Calculated properties

1. indium molybdate (In₂Mo₃O₁₂) in Pbcn, (100) slab: the study of adsorption in HSE06 (starting from r2SCAN's structures) adsorption energy of OH by HSE06 2.40 eV
2. MgCuAg₂ in I4/mmm, (100) slab: DFT (r2SCAN) work function 3.98 eV